r2SCAN with semicore states predicts that an O atom (bonded to 2 In and 1 Zn at 2.07 to 2.27 Å) in indium zinc oxide (amorphous, 1 In per 1 Zn) (quenched sample no. 3, free of defects) (remark: such values missed their lab check; a learned potential made the glass; the sign means little, as η is near 1) has an electric quadrupole coupling constant C_Q of the O-17 nucleus of -3.66 MHz.

HSE06 on r2SCAN geometries predicts that an O atom (bonded to 4 In; 2.96 Å from the defect) at interstitial H (charge -1; as H on metal; nearest metals Ga at 1.8 Å, In at 1.8 Å, Zn at 2.9 Å, In at 3.0 Å and In at 3.3 Å) in amorphous 3:1:2 indium-gallium-zinc oxide (remark: such values missed their lab check; a learned potential made the glass; usually not the lowest form at this charge) has an electric quadrupole coupling constant C_Q of the O-17 nucleus of 1.34 MHz.

DFT (r2SCAN) gives an O atom (neighbours Zn at 2.03 Å (which has 4 O), In at 2.05 Å (4 O), In at 2.10 Å (5 O); 2.81 Å from the defect) at an O vacancy holding one H (charge +1; as H on metal; the missing O was bonded to 3 In and 1 Ga; nearest metals Ga at 1.9 Å, In at 2.3 Å, In at 2.4 Å, In at 2.5 Å and In at 3.0 Å) in a-InGaZnO4 (low density, 5.53 g/cc) (remark: such values missed their lab check; a learned potential made the glass) an electric quadrupole coupling constant C_Q of the O-17 nucleus of 6.60 MHz and an EFG tensor asymmetry of 0.35.

LAK on r2SCAN geometries predicts that an O atom (bonded to 1 In and 2 Ga; 2.74 Å from the defect) at interstitial H (charge -1; as a hydroxyl; nearest metals In at 2.6 Å, Ga at 2.8 Å, Ga at 2.8 Å, In at 2.9 Å and Ga at 3.0 Å) in indium gallium oxide (amorphous, 3 In per 1 Ga) (remark: such values missed their lab check; a learned potential made the glass; it may ionize in a larger cell; metals trap two of the electrons, and in HSE06 such forms are almost never as stable as charge +1) has an electric quadrupole coupling constant C_Q of the O-17 nucleus of -3.63 MHz.

HSE06 on r2SCAN geometries gives an O atom (bonded to 4 In at 2.22 to 2.38 Å) in amorphous In2O3 (defect-free, quenched sample 1) (remark: such values missed their lab check; a learned potential made the glass) an electric quadrupole coupling constant C_Q of the O-17 nucleus of -2.36 MHz.

LAK on r2SCAN geometries predicts that an O atom (bonded to 2 In and 1 Zn; to 3 In and 1 Zn without the defect; 3.51 Å from the defect) at interstitial H (charge -1; as a hydroxyl; nearest metals In at 2.4 Å, In at 2.5 Å, In at 2.6 Å, In at 2.7 Å and In at 2.9 Å) in amorphous 10:1:1 indium-gallium-zinc oxide (remark: such values missed their lab check; a learned potential made the glass; the structure isn't a minimum in HSE06; it may ionize in a larger cell; metals trap two of the electrons, and in HSE06 such forms are almost never as stable as charge +1; includes a lasting rearrangement of the glass) has an electric quadrupole coupling constant C_Q of the O-17 nucleus of 4.49 MHz.

DFT (r2SCAN) predicts that an O atom (bonded to 1 In, 1 Ga and 2 Zn; 2.50 Å from the defect) at interstitial H (charge -1; as a hydroxyl; nearest metals In at 2.3 Å, Zn at 2.5 Å, In at 2.6 Å, Zn at 2.8 Å and In at 2.9 Å) in amorphous 4:2:3 indium-gallium-zinc oxide (remark: such values missed their lab check; a learned potential made the glass; metals trap two of the electrons, and in HSE06 such forms are almost never as stable as charge +1; includes a lasting rearrangement of the glass) has an electric quadrupole coupling constant C_Q of the O-17 nucleus of -2.86 MHz and an EFG tensor asymmetry of 0.80.

LAK on r2SCAN geometries predicts that an O atom (bonded to 3 In and 1 Ga at 1.90 to 2.43 Å) in indium gallium oxide (amorphous, 2 In per 1 Ga) (quenched sample no. 1, free of defects) (remark: such values missed their lab check; a learned potential made the glass) has an electric quadrupole coupling constant C_Q of the O-17 nucleus of -2.97 MHz.

DFT (r2SCAN) predicts that an O atom (bonded to 3 In and 1 Ga at 1.90 to 2.32 Å) in amorphous 2:1:1 indium-gallium-zinc oxide (quenched sample no. 5, free of defects) (remark: such values missed their lab check; a learned potential made the glass; the sign means little, as η is near 1) has an electric quadrupole coupling constant C_Q of the O-17 nucleus of 1.50 MHz and an EFG tensor asymmetry of 0.99.

HSE06 on r2SCAN geometries predicts that an O atom (bonded to 2 Ga and 2 Zn; 2.75 Å from the defect) at an O vacancy holding one H (charge +1; as H on metal; the missing O was bonded to 2 Ga and 1 Zn; nearest metals Ga at 1.8 Å, Zn at 2.2 Å, Ga at 2.8 Å, Ga at 3.1 Å and Ga at 3.3 Å) in gallium zinc oxide (amorphous, 2 Ga per 1 Zn) (remark: such values missed their lab check; a learned potential made the glass) has an electric quadrupole coupling constant C_Q of the O-17 nucleus of -2.58 MHz.

HSE06 on r2SCAN geometries predicts that an O atom (bonded to 3 Ga; 3.79 Å from the defect) (the lower in coupling of 2 such) at interstitial H (charge -1; as H on metal; nearest metals Ga at 1.6 Å, Ga at 2.0 Å, Ga at 2.7 Å, Ga at 2.8 Å and Ga at 3.2 Å) in amorphous form of Ga2O3 (remark: such values missed their lab check; a learned potential made the glass; usually not the lowest form at this charge) has an electric quadrupole coupling constant C_Q of the O-17 nucleus of 5.46 MHz.

DFT (r2SCAN) gives an O atom (bonded to 1 Ga and 2 Zn; to 1 Ga and 3 Zn without the defect; 2.64 Å from the defect) at interstitial H (charge -1; as a hydroxyl; nearest metals Ga at 2.4 Å, Zn at 2.4 Å, Zn at 2.7 Å, Zn at 3.1 Å and Zn at 3.2 Å) in amorphous Ga-Zn oxide (Ga:Zn = 1:1) (remark: such values missed their lab check; a learned potential made the glass; metals trap two of the electrons, and in HSE06 such forms are almost never as stable as charge +1; includes a lasting rearrangement of the glass) an electric quadrupole coupling constant C_Q of the O-17 nucleus of -3.78 MHz and an EFG tensor asymmetry of 0.86.